Within r2SCAN meta-GGA, the (112̄2) trigonal Ti₃NbMn₆Al₂ surface (P3m1, trigonal) is found to have a surface energy σ of 2.11 J/m².
The (10-10) surface of Y6MnTe2 (P-62m) was studied in r2SCAN meta-GGA, where its surface energy σ equals 0.67 J/m².
The (10-10) surface of Nb2Fe3Al (P63/mmc) was studied in r2SCAN meta-GGA, where its surface energy σ equals 2.62 J/m².
Within r²SCAN+rVV10, the (001) orthorhombic Y₂Rh₂IrAuHg₂ surface (Pmmm, orthorhombic) is found to have a surface energy σ of 1.63 J/m².